Computed values

Al2AgNaSe4 [I-4] by LDA (remark: doubtful: it includes the strain energy of another functional's geometry) => energy of mixing from AgAlSe2 and NaAlSe2 in the I-42d structure 17.45 meV/atom